DFT results

Crystal	Case	Method	Remark	Core-level Ti 2p3/2 binding energy (from the Fermi level, calibrated to one measured line) [eV]
bare (100) face of TiN	surface Ti atom (bonded to 5 N, and to O of the adsorbate; 0.5 Å above the adsorbate-free surface's top heavy atom; one of 3 alike) beside reacted O3 (split into 3 × O (on Ti)), surface concentration Γ = 0.86 nm⁻²	r²SCAN ΔSCF on r²SCAN+rVV10 geometries	its lab check passed, but had no case like this; its calibration, in a metal, may not carry over; other products may be lower	454.88